DFT results

At the DFT (PBEsol) level, the band of the antisymmetric Ti-O stretch of O bonded to Mo and three Ti (one mode per cell) at the reacting site after the step O-H* + MoO2Cl2 → O-MoO2Cl* + HCl on TiN(111) with a full layer of O on the sites of the next N layer and H on one O in three (0.9 nm² supercell) (remark: an idealized termination; the product may have lower forms) shows an average length of the stretching bonds of 2.131 Å.